Computed values

[DFT-r2SCAN] tetragonal copper phosphide (Cu4P) in No. 87, lattice parameters set to Cu4As values: DOS near EF (about ±0.2 eV) = 0.309 states/eV per atom
[PET-OMat-S (machine-learned potential)] HfZrAuZn in P4mm (remark: without LO-TO splitting): maximum zone-center phonon frequency (no LO-TO splitting) = 167 cm^-1
[LAK] Cu2CdPbS2Se2 in Fmm2: DOS near EF (about ±0.2 eV) = 0.207 states/eV per atom
[r2SCAN-L] hexagonal Mg3In intermetallic in No. 194: DOS near EF (about ±0.2 eV) = 0.416 states/eV per atom
[PET-OMat-S (machine-learned potential)] tetragonal ScPd5Al4 intermetallic in No. 123: atomic volume = 15 A^3/atom
[DFT-HSE06] AlB2N3 in Cm, +2% biaxial strain in the (001) plane, other dimensions held: theoretical E_gap = 4.0 eV
[r2SCAN+SOC] trigonal hafnium titanium phosphide (Hf3TiP4) in No. 156: DOS near EF (about ±0.2 eV) = 0.283 states/eV per atom
[DFT-PBEsol] orthorhombic Ca3GeO in No. 74, (001) in-plane biaxial strain of +1.5% (remark: without LO-TO splitting): maximum zone-center phonon frequency (no LO-TO splitting) = 373 cm^-1